Crystal & Space group & Method & Lowest optical phonon frequency at Γ (imaginary shown as negative) [cm^-1] \\
\hline
tetragonal NbNi$_{2}$Al$_{3}$ & P4/mmm, no. 123 & DFT-PBEsol & 128.2 \\